Simulation summary

Within optB86b-vdW on r2SCAN geometries, Ge migration by the interstitial mechanism in HfN (Fm-3m) (remark: not checked against measurements) is found to have a barrier to long-range 3D migration of 3.25 eV and a solution energy at the highest saddle point, relative to bulk Ge of 11.81 eV.
wurtzite GaN with Ca on 8.33% of the cation sites and Nb on 4.17% of the cation sites (stress-free, one quasi-random Ga42Ca4Nb2N48 cell) was studied in PBEsol (remark: the same calculation in HSE06 missed its lab check), where its calculated E_g (counting any defect levels) equals 1.51 eV.
An In atom (with a share of the trapped electrons; neighbours O at 2.14, 2.23 and 2.24 Å; nearest metal In at 2.93 Å; 2.0 Å from the defect) at an O vacancy with one H 3.7 Å away (charge -1; as H on metal; the missing O was bonded to 1 In and 2 Ga; the metals nearest to the vacant site are In at 1.5 Å, In at 2.0 Å, In at 2.4 Å, In at 3.3 Å and Ga at 3.3 Å) in In-Ga-O in the amorphous phase (In:Ga at. ratio 1:1) was studied in r2SCAN ΔSCF (remark: not checked against measurements; a learned potential made the glass; it may ionize in a larger cell; metals trap two of the electrons, and in HSE06 such forms are almost never as stable as charge +1; without the cell's charged background, about 0.2 eV higher per unit of positive charge), where its In 3d XPS binding energy shift vs. the mean over In atoms in the defect-free film equals -0.67 eV.
Within rev-vdW-DF2, an isolated Ag atom on a MoS2 monolayer under 3% in-plane biaxial tensile strain (remark: the same calculation in r2SCAN+rVV10 missed its lab check on metal adatoms) is found to have an adsorption energy relative to the free atom (negative = bound) of -0.750 eV.
Within r2SCAN+rVV10, Si(111)(2×2) + 1.3 Cl/nm², adsorbed on the bare adatom–rest-atom surface (1.53 nm² cell) (remark: from a provisional projection) is found to have an ICOHP(Cl-Si), mean for added Cl bonded to 1 Si of -6.74 eV and a mean Cl-Si bond order (ICOBI) for added Cl bonded to 1 Si of 0.86.
ZB GaN containing 37.5% magnesium and 12.5% tungsten (cation basis) (stress-free, one quasi-random Ga24Mg18W6N48 cell) was studied in PBEsol (remark: not checked against measurements), where its total energy difference with respect to the wurtzite phase equals -28.4 meV per formula unit.
A Hf-on-La substitution neighboring a Sr-on-La substitution in hexagonal La2O3 (in its lowest form at each charge) was studied in HSE06 (remark: unreliable, as a carrier is only weakly bound; depends on the cell's size; not checked against measurements), where its slope of defect formation energy vs. (001) biaxial tensile strain, charge state -2, Fermi level at VBM equals -44 meV/%, its rate of change of the formation energy with uniaxial-stress tensile strain along [100], q = -2, Fermi energy at the valence band edge, lowest value over orientations equals -14 meV/% and its max ∂E_form/∂ε for [100] uniaxial stress, tension positive, maximum taken over orientations, charge state q = -2, ε_F = VBM equals -2 meV/%.
A C atom (in C2H6ClSi; bonded to 3 H and Si; one of 2 alike) of reacted SiMe2Cl2 (split into C2H6ClSi (on Ti) and Cl (on Ti)) on bare, unpassivated (100) TiN (coverage 0.86 per nm²) was studied in RPBE ΔSCF on r2SCAN+rVV10 geometries (remark: not checked against measurements; other products may be lower; the hole is probably overscreened in this small cell), where its core-level C 1s binding-energy shift (relative to C bonded to 3 H and Si in gaseous SiMe2Cl2, after adding the adsorbate-free surface's work function) equals -3.50 eV.